Simulation summary

Q: What does ωB97M-V without VV10//ωB97X-D3(BJ) give for gaseous RuCl2Br2 (name: dibromodichlororuthenium) (remark: not checked against measurements)?
A: The mean electronic polarisability at zero frequency is 18.0 Å³.

Q: What does RPBE//rev-vdW-DF2 give for the reaction Al(C2H5)2(Cp)* → Al(C2H5)2* + (Cp)* on Al-terminated θ-CuAl2(001) (remark: the reactant is unbound in this method, so this means little)?
A: The barrier height from the adsorbed reactant to the transition state is 0.12 eV.

Q: What does r2SCAN+rVV10 give for N2H4 adsorbed on bare Rh(111) (coverage 1.01 per nm², intact)?
A: The shortest bond from adsorbate N to surface Rh is 2.12 Å, the largest N-N bond length change upon adsorption is 0.033 Å and the largest N-H bond length change upon adsorption is 0.008 Å.

Q: What does ωB97M-V/C-PCM//B3LYP-D4 give for the aqueous cleavage of the Si-O bond of Si(OSiH3)2F-OSiH3 (a cluster model of SiO2) by water (helped by HF) (3 further explicit waters, etchant at 1 mol/L, an alternative to the lowest path found, associative path) (remark: this method missed its lab check)?
A: The Gibbs energy of activation at 25 °C taken as the largest increase from the reactants or any preceding minimum is 82.4 kJ mol⁻¹.

Q: What does optB88-vdW//rev-vdW-DF2 give for Ta(N(CH$_3$)$_2$)(NH)* dissociation to Ta(NH)* + N(CH$_3$)$_2$* on ε-TaN(10$\bar{1}$1) (N-terminated) (remark: this method puts whole depositions too far uphill)?
A: The reaction energy relative to isolated adsorbed species, without coadsorbate interactions is 0.12 eV.

Task: estimate the rev-vdW-DF2 result for Si/Ti-terminated C54-TiSi$_2$(131) with one Ti atom at 0.6 Å depth replaced by P (unit cell with a < b < c, P leaves the site during geometry optimization) (remark: this method missed its lab check on pure metals; run without spin, though it may be magnetic; metastable, as the impurity lies lower away from the site).
Answer: energy change on replacing one titanium atom with phosphorus drawn from gaseous PH$_3$ less 3/2 H$_2$, the removed atom going to solid titanium 1.81 eV and energy of segregation from the corresponding site 4.6 Å deep to this site (negative if favorable) -1.49 eV

Q: What does transition-state theory on HSE06-D3(BJ)//r2SCAN+rVV10 give for the reaction [C5H7O2]* + Mo(NtBu)2(NMe2)2 → NMe2* + [C5H7O2]Mo(NtBu)2(NMe2)* (Mo(NtBu)2(NMe2)2 = bis(tert-butylimido)bis(dimethylamido)molybdenum) at a full inhibitor layer of acetylacetone (enol) (bound by Hacac + OH* → C5H7O2* + H2O; 3.6 per nm²), less one molecule per cell, on amorphous Al$_2$O$_3$ film surface with an areal OH density of 7.2/nm² (1.11 nm² slab cell, gas phase at 10 Pa) (remark: not checked against measurements; a lower path may exist; crowded by its periodic images; one patch of a glass that a learned potential made; the product can fall back, so it assumes a further step that takes 1 s; the slab has a lower form; with estimated vibrations)?
A: The log10(r$_{net}$ / s⁻¹) per site at 150 °C, competing reactions neglected is -31.1, the log10(r$_{net}$ / s⁻¹) per site at 250 °C, competing reactions neglected is -28.2 and the log10(r$_{net}$ / s⁻¹) per site at 350 °C, competing reactions neglected is -27.0.

Task: estimate the DFT-LDA result for Gd-doped wurtzite AlN with Gd on 33.3% of cation sites (biaxially strained (+2%) (0001) film, single Al$_{32}$Gd$_{16}$N$_{48}$ SQS, coherent polarization reversal through the layered hexagonal phase) (remark: not checked against measurements).
Answer: energy barrier to polarisation reversal, ΔE$_b$ 251.9 meV per formula unit and energy difference between the reversed and initial states at fixed dopant positions 1.4 meV per formula unit

Task: estimate the r2SCAN meta-GGA result for interstitial C in β-Ga2O3 (space group C2/m) (charge +2, C1 symmetry, local vibrational mode: the 2nd highest of 3, mainly a stretch of O-C) (remark: its lab check passed, but had no case like this).
Answer: ¹²C→¹³C isotope shift of the harmonic frequency for the defect's C atom -34.5 cm-1 and change in harmonic vibrational frequency on ¹⁸O labelling of one ¹⁶O lying 1.31 Å from the C of the defect -20.9 cm-1

Q: What does B3LYP-D4/C-PCM give for the wet-etch step in which aqueous OH⁻ breaks the Si-Sn bond of the SiGeSn cluster model SiH$_2$(OH)-SnH$_3$ (3 additional explicit H₂O, etchant at 1 mol L⁻¹, associative reaction path) (remark: this method missed its lab check)?
A: The rise in G at 25 °C evaluated between the same two points as the ωB97M-V barrier is 65.9 kJ mol⁻¹.

Task: estimate the r2SCAN meta-GGA result for a Zn atom (bonded to 5 O; 3.44 Å from the defect) at interstitial H (charge -1; as H on metal; nearest metals Zn at 1.7 Å, Zn at 1.9 Å, In at 2.5 Å, Zn at 2.6 Å and Zn at 2.7 Å) in amorphous In-Zn oxide (In:Zn = 1:5) (remark: not checked against measurements; a learned potential made the glass; usually not the lowest form at this charge; without the cell's charged background, about 0.2 eV higher per unit of positive charge; with the core hole its sign may differ).
Answer: Zn 1s BE shift (initial state only) vs. mean Zn BE of the defect-free film -0.63 eV and initial-state Zn 1s core-level binding energy shift relative to the same atom in the defect-free structure -0.13 eV

Task: estimate the scalar-relativistic r2SCAN result for a single gas-phase pair of neutral F and Ba atoms (state: lowest found, energy reference: free atoms) (remark: not checked against measurements).
Answer: V(r = 1.8 Å) -4.951 eV